Simulation summary

isolated Nb adatom on Pt(111) at an A step (square microfacet) | PBEsol (remark: the adatom is metastable, as it's lower once it enters or rearranges the surface) | distance to the nearest Pt atom (at the step's foot): 2.48 Å | Bader charge (at the step's foot): 1.43 e | magnitude of its Hirshfeld spin moment (at the step's foot): 0.00 μB